Simulation summary

crystal; space group; method; computed band gap [eV]
NbTi3Sb2P2; P3m1; r2SCAN+SOC; 0.00